Task: estimate the DD-RSH-CAM result for Re on Si's site in Si2CN4 in Aea2.
Answer: distance from the Re atom to its nearest neighbour, N (charge +3) 1.77 Å, displacement of the Re atom from the lattice site (charge +3) 0.03 Å, distance from the Re atom to its nearest neighbour, N (charge +2) 1.81 Å, displacement of the Re atom from the lattice site (charge +2) 0.09 Å, distance from the Re atom to its nearest neighbour, N (charge +1) 1.83 Å and displacement of the Re atom from the lattice site (charge +1) 0.17 Å